DFT results

Task: estimate the r²SCAN result for a beryllium dopant on a gallium site neighboring a carbon dopant on an arsenic site in AsGa.
Answer: association energy for Be_Ga^- + C_As^- → (Be_Ga-C_As)^2- (energy released on pairing) -0.52 eV

Task: estimate the r2SCAN+rVV10 result for the (110) facet of BeCd4Se5 (space group I-4, no. 82) (terminated by half a layer of Se, with Cd beneath, from the bulk band edges).
Answer: electron affinity χ 4.14 eV

Task: estimate the r2SCAN+rVV10 result for the (0001) facet of tetradymite-type Bi2Se2Te (Se-terminated, with Bi beneath).
Answer: Δz of surface Se (positive away from the slab center) -0.01 Å

Task: estimate the r2SCAN+rVV10 result for the (10-14) facet of DyNaSe2 (space group R-3m, no. 166) (DyNaSe2-terminated, with DyNaSe2 beneath).
Answer: E_surf 0.57 J m-2

Task: estimate the r²SCAN result for the (010) facet of AuKO2 (space group Pmmm, no. 47) (terminated by half a layer of K, with AuO2 beneath).
Answer: direction-averaged surface stress (tensile positive) -0.4 N/m

Task: estimate the r²SCAN result for the (101) facet of Ir2PuSi2 (space group P4/nmm, no. 129) (terminated by half a layer of Pu, with IrSi beneath).
Answer: direction-averaged surface stress (tensile positive) 2.4 N/m

Task: estimate the r²SCAN result for Ge on Y's site next to N on O's site in cubic Y2O3 (space group Ia-3).
Answer: association energy for Ge_Y^+ + N_O^3+ → (Ge_Y-N_O)^4+ (energy released on pairing) 1.01 eV, association energy for Ge_Y^+ + N_O^2+ → (Ge_Y-N_O)^3+ (energy released on pairing) 1.14 eV, association energy for Ge_Y^+ + N_O^0 → (Ge_Y-N_O)^+ (energy released on pairing) 1.04 eV, association energy for Ge_Y^+ + N_O^- → (Ge_Y-N_O)^0 (energy released on pairing) 1.37 eV and association energy for Ge_Y^- + N_O^- → (Ge_Y-N_O)^2- (energy released on pairing) 0.44 eV

Q: What does r²SCAN give for GeMgNi (space group Pnma, no. 62)?
A: The formation energy from the elements is -0.36 eV atom⁻¹.

Task: estimate the r2SCAN+rVV10 with HSE06 band edges result for magnesium in an interstitial position in alpha-GeTe (space group R3m, no. 160) (in the growth that favours it most) (remark: further charges may be stable).
Answer: energy of formation for net charge +2 with the electron chemical potential at the VBM 1.76 eV, energy of formation for net charge +1 with the electron chemical potential at the VBM 2.48 eV and energy of formation for net charge 0 with the electron chemical potential at the VBM 3.21 eV

Task: estimate the r2SCAN+rVV10 with HSE06 band edges result for Se on Cd's site in Cd2TeSe (space group I-42d) (remark: further charges may be stable).
Answer: zero-phonon transition energy for electron capture by the q = +1 defect 1.23 eV, lattice relaxation energy for electron capture by the +1 charge state 0.52 eV, average phonon energy for electron capture in charge state +1 16 meV, lower bound on the Huang–Rhys factor S for electron capture in charge state +1 33.2, classical barrier for electron capture by multiphonon emission at a center of charge +1 0.24 eV and PL peak position for radiative electron capture by the +1 charge state 0.71 eV

Task: estimate the HSE result for a fluorine dopant on an oxygen site in LiNbO3-type GeO3Zn.
Answer: (+/0) defect level above the top of the valence band 3.67 eV and donor ionization energy (+/0) 0.01 eV

Task: estimate the HSE result for the (20-1) facet of Cs2O7U2 (space group C2/m, no. 12) (O-terminated, with O and U beneath, from the bulk band edges).
Answer: VBM depth below vacuum 5.71 eV

Task: estimate the r²SCAN result for the (100) facet of LaO9Sb3 (space group Cmcm, no. 63) (terminated by 2 O, with LaSb3O5 beneath).
Answer: E_surf 1.21 J m-2

Task: estimate the r2SCAN with HSE06 band edges result for N on O's site in Bi2(SeO3)2(SeO4) (space group C2/c) (site 8f at 0.21 0.4 0.02).
Answer: (3+/2+) defect level above the top of the valence band 1.50 eV and (3+/2+) defect level below the bottom of the conduction band 3.49 eV

Q: What does HSE give for O on N's site next to interstitial F in wurtzite GaN (space group P63mc) (remark: F_i can rearrange into a lower defect)?
A: The association energy for E_F at midgap (energy released on pairing) is 0.99 eV, the association energy for E_F at the CBM (energy released on pairing) is 0.99 eV and the association energy for neutral pair from neutral constituents (energy released on pairing) is 3.51 eV.

Task: estimate the r2SCAN with HSE06 band edges result for N vacancy in TaON (space group C2/m) (site 4i at 0.05 0 0.86, in the growth that favours it most) (remark: further charges may be stable).
Answer: energy of formation for net charge +3 with the electron chemical potential at the VBM -4.88 eV, energy of formation for net charge +2 with the electron chemical potential at the VBM -2.45 eV and energy of formation for net charge +1 with the electron chemical potential at the VBM -0.06 eV